At the PBE0 level, Ga3Al3As4Sb2 (#8) (remark: doubtful: it includes the strain energy of another functional's geometry) shows an E_mix (ref. Ga3As2Sb and Al3As2Sb, both Imm2) of 1.895 meV/atom.